DFT results

When the (110) surface of HfPdCuIn (F-43m) (11.3 Å film) is calculated with r2SCAN, the surface energy per unit area is 1.61 J/m².
When tetragonal Pt1 V7 (I4/mmm) is calculated with PBEsol, the bulk modulus B is 221 GPa.